r²SCAN+D3(BJ) run on Al8EuSr [Cmmm, orthorhombic] (remark: doubtful) finished: near-Fermi-level density of states (DOS, window half-width ≈ 0.2 eV) = 0.290 states/eV per atom, spin polarization near EF = 19.17 %
rVV10 run on HfTi2CrN4 [Pmmm, orthorhombic] finished: total magnetic moment per atom = 0.21 Bohr magnetons per atom
MACE-MPA-0 (machine-learned potential) run on Al3GaIn2N6 [Cm, monoclinic], -2.4% biaxial strain in the (001) plane finished: cell volume per atom = 12.0 Å^3/atom
PBE run on ordered Mg0.5Cd0.5S0.5Se0.5 [Pmm2, orthorhombic] finished: lowest q = 0 optical phonon frequency ν_opt (minus sign if imaginary) = 65.40 cm^-1
SCAN run on ordered Mg0.25Cd0.25Zn0.5O [Pm, monoclinic] (remark: doubtful: it includes the strain energy of another functional's geometry) finished: ΔHf = -1.81 eV/atom
MACE-MPA-0+D3(BJ) (machine-learned potential) run on K3GaSe3 [P21/c], -4.5% biaxial strain in the (010) plane finished: E_strain = 19.65 meV/atom, mean in-plane stress σ∥ (positive = tensile) = -2.280 GPa
SevenNet-l3i5 (machine-learned potential) run on ZrTaNb2N4 [Pmm2], -1.2% biaxial strain in the (001) plane finished: E_strain = 4.949 meV/atom, mean in-plane stress σ∥ (positive = tensile) = -5.958 GPa
PBE run on Hf2CaPbO6 [P4/mmm, tetragonal] finished: me* = 0.62 m_e
PBE run on Co6FeMn [P4/mmm, tetragonal] (remark: doubtful: it includes the strain energy of another functional's geometry) finished: ΔHf = 0.06 eV/atom
PBEsol run on Al2ZnCGe [P3m1, trigonal] finished: near-Fermi-level density of states (DOS, window half-width ≈ 0.2 eV) = 0.428 states/eV per atom
LDA+SOC run on GeSi2C3 [P63mc], -2.4% biaxial strain in the (11-20) plane finished: theoretical minimum direct band gap = 3.162 eV
rSCAN run on GeSi2 [P-3m1], +1.2% uniaxial strain along [1-100] (remark: doubtful: the result may have an error that comes from the set-up or the analysis) finished: harmonic average of the effective mass of holes over crystal directions = 0.186 m_e
PBE run on HfMg2GeO6 [R3, rhombohedral], +0.75% biaxial strain in the (0001) plane finished: me* = 0.44 m_e
WC run on AlGa2PAs2 [I-4m2, tetragonal] finished: harmonic average of the effective mass of holes over crystal directions = 0.167 m_e
PBEsol run on SnZnCo2 [P4/mmm, tetragonal], spins alternating (001) planes finished: near-Fermi-level density of states (DOS, window half-width ≈ 0.4 eV) = 0.654 states/eV per atom, largest atomic spin magnetic moment = 0.398 μB, energy difference ΔE relative to the calculation started from ferromagnetic (FM) order = -2.06 meV per Co atom
PBEsol run on ordered In0.5Al0.5P0.5Sb0.5 [P-4m2, tetragonal] finished: stiffness matrix element C44 = 36.78 GPa, Hill-averaged Poisson ratio = 0.288, HV (empirical estimate) = 4.464 GPa, longitudinal sound speed in the polycrystalline material = 4.684 km/s, S-wave velocity of the polycrystalline material = 2.556 km/s, θD from elastic constants = 282.8 K
PBE run on ordered Ga0.75Al0.25As [P3m1, trigonal] finished: cell volume per atom = 23.9 Å^3/atom
PBEsol run on ordered In0.8Al0.2As [I-4m2, tetragonal], -2.4% uniaxial strain along [100], other dimensions held finished: theoretical VBM–CBM gap = 0.00 eV
r²SCAN+rVV10 run on BiSbTe3 [Pnma, orthorhombic] (remark: doubtful: it includes the strain energy of another functional's geometry) finished: ΔHf = -0.15 eV/atom
HSE06@PBE run on InNa2Cl3 [P-3m1, trigonal] finished: theoretical minimum direct band gap = 3.595 eV
PBEsol run on Re3Nb [Cmmm, orthorhombic] finished: theoretical VBM–CBM gap = 0.00 eV
PET-MAD-S 1.6 (machine-learned potential) run on BaZrO2Se [P4/mmm], at 5 GPa finished: lowest q = 0 optical phonon frequency ν_opt (minus sign if imaginary) = -109.9 cm^-1
PET-OMAD-S (machine-learned potential) run on LaAl2B [P6222], +1% uniaxial strain along [11-20] finished: cell volume per atom = 18.2 Å^3/atom
MACE-MPA-0 (machine-learned potential) run on Mn2Co2Fe [I4/mmm, tetragonal] finished: ΔHf = 0.03 eV/atom
PBEsol run on ordered Sn0.5Si0.5O2 [P2, monoclinic], at 3 GPa finished: cell volume per atom = 12.1 Å^3/atom
r2SCAN run on AlLa6Mg [P4/mmm, tetragonal] finished: ΔHf = -0.13 eV/atom
PBE run on SnCd3Pt3Sb [Pm, monoclinic], +2% biaxial strain in the (100) plane finished: longest Sn bond length in the first coordination shell = 2.819 Å, relative change in the (100) interplanar spacing = -2.333 %
MACE-MPA-0 (machine-learned potential) run on Ga3AsSb2 [Imm2, orthorhombic] finished: cell volume per atom = 27.7 Å^3/atom
PET-OMat-S (machine-learned potential) run on Zr2Ti2CrN5 [Immm], +3% uniaxial strain along [100] finished: cell volume per atom = 10.8 Å^3/atom
HSE06@PBE run on cubic BaZrO3 [Pm-3m], started as R3m finished: theoretical VBM–CBM gap = 5.05 eV [measured: band gap 5.33 eV (cubic perovskite)]
HSE06@PBE run on ordered Hf0.5Zr0.5O2 [P-4m2, tetragonal], -1.6% biaxial strain in the (001) plane finished: theoretical VBM–CBM gap = 6.41 eV
EAM (force field) run on fluorite-type CuAl2 [Fm-3m, cubic], +3% biaxial strain in the (001) plane (remark: without LO-TO splitting) finished: top zone-centre optical mode = 334 cm^-1